Formula; Space group; Method; Result; experimental value
Cs3Na2GeAs3; C2/m; rev-vdW-DF2; "density 4.23 g/cm³; energy above the convex hull of competing phases -19 meV per atom"; -
RuVO2F6; P1; r2SCAN+rVV10; "density 4.08 g/cm³; energy above the convex hull of competing phases 32 meV per atom; crystal binding energy relative to isolated atoms 4.52 eV/atom"; -
Sr5Co2N4; P4/ncc; DFT-r2SCAN; "density 4.39 g/cm³; energy above the convex hull of competing phases -13 meV per atom; crystal binding energy relative to isolated atoms 4.10 eV/atom"; -
Tl2WO4; C2; DFT-r2SCAN; "density 7.90 g/cm³; energy above the convex hull of competing phases -36 meV per atom; crystal binding energy relative to isolated atoms 5.12 eV/atom"; Tl2WO4 (hexagonal): density = 7.854 g/cm³
TeO2; P3221; r2SCAN+rVV10; "density 5.89 g/cm³; energy above the convex hull of competing phases 28 meV per atom; crystal binding energy relative to isolated atoms 3.83 eV/atom"; TeO2 (P41212): density = 5.9 g/cm³, cohesive energy = 3.57 eV per atom (heats of formation)
W2NiPt3; Cm; DFT-r2SCAN; "density 19.31 g/cm³; energy above the convex hull of competing phases 3 meV per atom; crystal binding energy relative to isolated atoms 6.55 eV/atom; density of states at the Fermi level 0.56 per eV per atom"; -
La8Ti7TcSb8O48; P312; DFT-r2SCAN; "density 5.54 g/cm³; energy above the convex hull of competing phases 6 meV per atom; crystal binding energy relative to isolated atoms 5.93 eV/atom"; -
Hg2CdZnTe4; I-4; r2SCAN+rVV10; "density 6.88 g/cm³; energy above the convex hull of competing phases 7 meV per atom; crystal binding energy relative to isolated atoms 2.15 eV/atom"; -
Ruddlesden-Popper Ba2SnO4; -; DFT-r2SCAN; "density 6.60 g/cm³; energy above the convex hull of competing phases -30 meV per atom; crystal binding energy relative to isolated atoms 5.28 eV/atom"; Ba2SnO4 (I4/mmm): density = 6.4 g/cm³ (nanostructure, experimental, nanocrystalline powder, hydrostatic in toluene)
SnSe2; C2/m; r2SCAN+rVV10; "density 5.59 g/cm³; crystal binding energy relative to isolated atoms 3.31 eV/atom; density of states at the Fermi level 0.261 per eV per atom"; "SnSe2 (P-3m1): cohesive energy = 3.03 eV per atom (heats of formation); SnSe2 (trigonal, P-3m1): density = 6.01 g/cm³"
Li3Ti7Ir7Cu3Ga3Sb4; R3; DFT-r2SCAN; "density 10.41 g/cm³; energy above the convex hull of competing phases 120 meV per atom; crystal binding energy relative to isolated atoms 5.02 eV/atom"; -
TbYSb2; P4/mmm; DFT-r2SCAN; "density 6.80 g/cm³; energy above the convex hull of competing phases 0 meV per atom; density of states at the Fermi level 0.11 per eV per atom"; -
Ti9C8; R-3; DFT-r2SCAN; "density 4.77 g/cm³; energy above the convex hull of competing phases -6 meV per atom; crystal binding energy relative to isolated atoms 7.06 eV/atom; density of states at the Fermi level 0.19 per eV per atom"; -
FeGeSi30; P1; r2SCAN+rVV10; "density 2.53 g/cm³; energy above the convex hull of competing phases 110 meV per atom; crystal binding energy relative to isolated atoms 4.72 eV/atom"; -
La4Sb3H3; I-43d; DFT-r2SCAN; "density 6.61 g/cm³; crystal binding energy relative to isolated atoms 4.05 eV/atom"; -
Ba2O(N3)F; C2/c; r2SCAN+rVV10; "density 4.48 g/cm³; energy above the convex hull of competing phases 7 meV per atom; crystal binding energy relative to isolated atoms 5.11 eV/atom"; -
Li4Co2Al5; Cmcm; DFT-r2SCAN; "density 3.14 g/cm³; energy above the convex hull of competing phases 65 meV per atom; crystal binding energy relative to isolated atoms 3.32 eV/atom; density of states at the Fermi level 0.42 per eV per atom"; -
Ti2GeSi3; Pmma; DFT-r2SCAN; "density 4.77 g/cm³; energy above the convex hull of competing phases 29 meV per atom; crystal binding energy relative to isolated atoms 5.05 eV/atom; density of states at the Fermi level 0.23 per eV per atom"; -
SnV2Br6; C2/m; r2SCAN+rVV10; "density 4.44 g/cm³; crystal binding energy relative to isolated atoms 3.52 eV/atom"; -
Hf2Zr6C7; P4332; DFT-r2SCAN; "density 7.90 g/cm³; energy above the convex hull of competing phases -2 meV per atom; crystal binding energy relative to isolated atoms 7.68 eV/atom; density of states at the Fermi level 0.26 per eV per atom"; -
Hf2Ti9SbO24; P1; DFT-HSE06; "density 5.59 g/cm³; energy above the convex hull of competing phases 54 meV per atom"; -
KGe2SiP3; Pmc21; DFT-r2SCAN; "density 2.89 g/cm³; energy above the convex hull of competing phases -4 meV per atom; crystal binding energy relative to isolated atoms 3.67 eV/atom"; -
Nd4SmTbTa2N8; C2/m; DFT-r2SCAN; "density 9.71 g/cm³; energy above the convex hull of competing phases 52 meV per atom; density of states at the Fermi level 0.25 per eV per atom"; -
La23ThOTe46; P1; DFT-r2SCAN; "density 6.67 g/cm³; crystal binding energy relative to isolated atoms 4.52 eV/atom; density of states at the Fermi level 0.106 per eV per atom"; -